Computed values

## OH-terminated α-cristobalite SiO<sub>2</sub>(101) bearing 4.9 single Si–OH groups per square nanometer, surface O atom (bonded to Si, and to Mo of the adsorbate; 0.5 Å below the adsorbate-free surface's top heavy atom) beside the adsorbed product of the step O-MoCl4* + NH3 → O-MoCl3(NH2)* + HCl (earlier: MoCl5 binds at O-H and loses Cl as HCl), adsorbed at a surface density of 0.61 × 10¹⁴ per cm²
r2SCAN+rVV10 results
remark: the product may have lower forms
O–Si bond length: 1.66 angstrom
O–Mo bond length to the adsorbate: 1.80 angstrom